{"formula": "4H-SiC", "sg": "P6₃mc", "case": "(0001)-plane biaxial strain: -3%", "xc": "Vashishta (force field)", "strain energy Es [meV per atom]": 28.65, "avg. in-plane stress (+ = tension) [GPa]": -15.65}
{"formula": "Sn₂GePb", "sg": "P3m1", "case": "uniaxial strain ∥ [0001]: -2%", "xc": "GGA-PBEsol", "remark": "doubtful", "strain energy Es [meV per atom]": 3.193}
{"formula": "CdZnSeTe", "sg": "R3m", "case": "uniaxial ε_[11̄00] = +1.5%, ε⊥ = 0", "xc": "GGA-PBEsol", "strain energy Es [meV per atom]": 1.339, "uniaxial tensile stress (negative in compression) [GPa]": 1.205}
{"formula": "WMo₂GeSi₅", "sg": "Cm", "case": "uniaxial strain ∥ [010]: -2.4%", "xc": "MACE-MPA-0 (machine-learned potential)", "strain energy Es [meV per atom]": 12.98, "uniaxial tensile stress (negative in compression) [GPa]": -12.67}
{"formula": "Hg₆SeTe₅", "sg": "P3m1", "case": "shear strain of +1.2% between the [11̄00] and [0001] directions", "xc": "LDA", "strain energy Es [meV per atom]": 0.184, "σ_shear [GPa]": 0.149}
{"formula": "Ru₃WO₈", "sg": "R3̄", "case": "(0001)-plane biaxial strain: +0.8%", "xc": "PET-OMAD-S (machine-learned potential)", "strain energy Es [meV per atom]": 1.988, "avg. in-plane stress (+ = tension) [GPa]": 4.066}
{"formula": "Cd₄SSe₂Te", "sg": "Pm", "case": "(001)-plane biaxial strain: -1%", "xc": "LDA", "strain energy Es [meV per atom]": 1.307, "avg. in-plane stress (+ = tension) [GPa]": -0.743}
{"formula": "In₂Ga₂P₃Sb", "sg": "Amm2", "case": "uniaxial strain ∥ [100]: -0.8%", "xc": "LDA", "strain energy Es [meV per atom]": 0.475, "uniaxial tensile stress (negative in compression) [GPa]": -0.786}
{"formula": "InGa₃O₆", "sg": "Cm", "case": "uniaxial strain ∥ [010]: +2.25%", "xc": "GGA-PBE", "strain energy Es [meV per atom]": 3.847, "uniaxial tensile stress (negative in compression) [GPa]": 4.744}
{"formula": "Zn₅S₃Se₂", "sg": "R3m", "case": "shear strain of +4.5% between the [112̄0] and [11̄00] directions", "xc": "Stillinger-Weber (force field)", "strain energy Es [meV per atom]": 4.093, "σ_shear [GPa]": 1.405}
{"formula": "FeVO₃", "sg": "R3c", "case": "(0001)-plane biaxial strain: -1.5%", "xc": "r²SCAN", "remark": "doubtful", "strain energy Es [meV per atom]": 5.201}
{"formula": "Ga₃AsSb₂", "sg": "I4̄m2", "case": "(001)-plane biaxial strain: -1.5%", "xc": "PET-OMat-S+D3(BJ) (machine-learned potential)", "strain energy Es [meV per atom]": 3.423, "avg. in-plane stress (+ = tension) [GPa]": -1.356}
{"formula": "Zr₂NbRu₃Si₃", "sg": "Amm2", "case": "uniaxial strain ∥ [010]: -2%", "xc": "PET-OMAD-S (machine-learned potential)", "strain energy Es [meV per atom]": 4.388, "uniaxial tensile stress (negative in compression) [GPa]": -4.968}
{"formula": "LaH₂F", "sg": "P6/mmm", "case": "uniaxial ε_[112̄0] = +2%, ε⊥ = 0", "xc": "PET-OMAD-S (machine-learned potential)", "strain energy Es [meV per atom]": 1.750, "uniaxial tensile stress (negative in compression) [GPa]": 1.678}
{"formula": "phenacite-type Ge₃N₄", "case": "(0001)-plane biaxial strain: +1.2%", "xc": "SevenNet-0 (machine-learned potential)", "strain energy Es [meV per atom]": 3.807, "avg. in-plane stress (+ = tension) [GPa]": 3.949}
{"formula": "LiInO₂", "sg": "I4₁/amd", "case": "uniaxial strain ∥ [001]: -1%", "xc": "GGA-PBE", "strain energy Es [meV per atom]": 0.243, "uniaxial tensile stress (negative in compression) [GPa]": -0.626}
{"formula": "Cd₂Sc₂InGaO₈", "sg": "C2/m", "case": "(010)-plane biaxial strain: -1%", "xc": "PET-OMat-S (machine-learned potential)", "strain energy Es [meV per atom]": 2.001, "avg. in-plane stress (+ = tension) [GPa]": -2.413}
{"formula": "rock salt LiCl", "sg": "Fm3̄m", "case": "(110)-plane biaxial strain: +2%", "xc": "r²SCAN", "strain energy Es [meV per atom]": 2.943, "avg. in-plane stress (+ = tension) [GPa]": 1.459}
{"formula": "Cd₅S₃Se₂", "sg": "R3m", "case": "uniaxial strain ∥ [0001]: -0.75%", "xc": "PET-MAD-S 1.6 (machine-learned potential)", "strain energy Es [meV per atom]": 0.270, "uniaxial tensile stress (negative in compression) [GPa]": -0.433}
{"formula": "Sb₂Te₃", "sg": "R3̄m", "case": "uniaxial ε_[112̄0] = +1.5%, ε⊥ = 0", "xc": "PET-OMAD-S+D3(BJ) (machine-learned potential)", "strain energy Es [meV per atom]": 1.536, "uniaxial tensile stress (negative in compression) [GPa]": 1.089}
{"formula": "NiCoAl", "sg": "F4̄3m", "case": "biaxially strained by -2.25% in the (001) plane, cell otherwise fixed", "xc": "PET-OMat-S (machine-learned potential)", "strain energy Es [meV per atom]": 12.62, "avg. in-plane stress (+ = tension) [GPa]": -7.140}
{"formula": "TiPt2S2Se4", "case": "sheet, +1% uniaxial strain along a shortest lattice vector", "xc": "SevenNet-0+D3(BJ) (machine-learned potential)", "strain energy Es [meV per atom]": 0.353, "uniaxial stress (tension positive) [N/m]": 0.335}
{"formula": "PbCd₂S₃", "sg": "Cc", "case": "uniaxial strain ∥ [010]: -1.2%", "xc": "SevenNet-l3i5 (machine-learned potential)", "strain energy Es [meV per atom]": 0.151, "uniaxial tensile stress (negative in compression) [GPa]": -0.132}
{"formula": "tetragonal BaNi₂As₂", "sg": "I4/mmm", "case": "(001)-plane biaxial strain: +0.75%", "xc": "MACE-MPA-0 (machine-learned potential)", "strain energy Es [meV per atom]": 0.552, "avg. in-plane stress (+ = tension) [GPa]": 0.592}